* amorphous SiO2 slab bearing 4.1 OH per square nanometer of surface, band of the symmetric N-C stretch of CH3 bonded to N (one mode per cell) at the reacting site after the step O-H* + SiMe3(NMe2) → O-SiMe2(NMe2)* + CH4, slab model with a cell area of 1.5 nm²: PBEsol (remark: not checked against measurements; one small patch, and a learned potential made the glass; the product may have lower forms) infrared intensity (per cell, field normal to the surface) 7.4 km/mol
* H-capped (001) face of silicon with 2×1 periodicity, band of the bend of GeH bonded to three Si (2 modes per cell) at the reacting site after the step H* + H* → H2(g) (with one atom from each of two neighbouring top atoms that aren't dimerised (SiH-H and GeH-H); each site atom also has an outer H), slab model with a cell area of 2.4 nm²: rev-vdW-DF2 (remark: not checked against measurements; the product may have lower forms) infrared intensity (per cell, field normal to the surface) 0.2 km/mol